[r2SCAN on HSE06 geometries] HfO2 in Pca2_1, orthorhombic, oxygen-site carbon (C_{O}), charge +3, spin 1/2, on the O site with 4 Hf at a mean 2.18 Å, about C1 symmetry, nucleus: Hf with 6 O at 2.05 to 2.18 Å and 1 C at 2.35 Å, 2.35 Å from the atom with the most spin (remark: the electron may be partly the host's own; the isotropic part lacks core polarization): ¹⁷⁷Hf isotropic hyperfine parameter a_iso = 1.29 MHz, ¹⁷⁷Hf anisotropic hyperfine parameter b (A∥ = a + 2b) = 3.82 MHz